| Compound | Case | Theory | Remark | min. Ge-Ge bond distance [angstrom] | Upper end of the Ge–Ge bond-length range [angstrom] | Ge–In bond length to the adsorbate [angstrom] |
|---|---|---|---|---|---|---|
| dimerized Ge(100) (2×1) with a monolayer of H, one on each dimer atom | surface Ge atom (bonded to 3 Ge, and to In of the adsorbate; 0.1 Å above the adsorbate-free surface's top heavy atom) beside the adsorbed product of the step Ge-H* + InMe3 → Ge-InMe2* + CH4, at a coverage of 0.78/nm² | r2SCAN+rVV10 | the product may have lower forms | 2.46 | 2.52 | 2.64 |